DFT results

## tetragonal YAg4Zn2 intermetallic [I4/mmm]
r2SCAN results
reflectance (450 nm): 51 %
reflectance (550 nm): 64 %
reflectance (633 nm): 68 %
reflectance (650 nm): 69 %

## triclinic BaCdP2O7 [P-1]
r2SCAN results
shear modulus: 29.4 GPa
Young's modulus: 77.9 GPa
Poisson ratio: 0.32
density: 4.70 g/cm³
hydrostatic bulk modulus: 71.6 GPa
universal anisotropy index: 0.89

## orthorhombic SrAg2InGe (strontium silver indium germanide) [Imm2]
r2SCAN results
elastic constant (C44): 26.0 GPa
elastic constant (C55): 24.9 GPa
elastic constant (C66): 17.1 GPa

## cubic Ac2MgMnO6 (actinium magnesium manganese oxide) [Fm-3m]
r2SCAN+U results
mean electron effective mass: 1.20 m_e

## orthorhombic Rb2MgTlSb2 (rubidium magnesium thallium antimonide) [Ibam]
r2SCAN+rVV10 results
width of hyperbolic range: 0.42 eV
mean interband ε2 from 800 to 2500 nm: 3.6

## rhombohedral Li2ZnGeF6 [R3]
r2SCAN results
distance to the next valence band: 1.96 eV

## monoclinic C2H6N8O3Pb [P21/c]
r2SCAN+rVV10 results
gap slope with pressure: -103 meV/GPa
computed gap slope with log volume: 2.67 eV
computed least direct gap slope with log volume: 2.88 eV
hydrostatic bulk modulus: 25.8 GPa

## SrCoPaO5 [C2/c]
r2SCAN+U results
energy above hull: 124 meV/atom
density: 6.07 g/cm³
formation energy with spin-orbit coupling: -2.922 eV/atom

## orthorhombic Ag2HgSiTe2Se2 [Fmm2]
r2SCAN+rVV10 results
shear modulus: 12.9 GPa
Young's modulus: 35.6 GPa
Poisson ratio: 0.38
density: 6.31 g/cm³
hydrostatic bulk modulus: 48.7 GPa
universal anisotropy index: 1.2

## monoclinic ordered K0.5Li1.5O [P21/c]
r2SCAN results
mean Bader charge (K): 0.77 e
mean Bader charge (Li): 0.87 e
mean Bader charge (O): -1.69 e

## tetragonal Y5Mg4Zr intermetallic [P4/mmm]
r2SCAN results
elastic constant (C11): 68.4 GPa
elastic constant (C12): 28.1 GPa
elastic constant (C13): 40.7 GPa
elastic constant (C33): 56.8 GPa
elastic constant (C44): 47.6 GPa
elastic constant (C66): 35.4 GPa

## orthorhombic Sb3O7F [Cmmm]
r2SCAN results
bulk over shear modulus: 1.74
longitudinal sound speed: 7.70 km/s
transverse sound speed: 4.39 km/s
mean sound speed: 4.88 km/s
Debye temperature: 636 K
minimum lattice thermal conductivity: 1.8 W/(m K)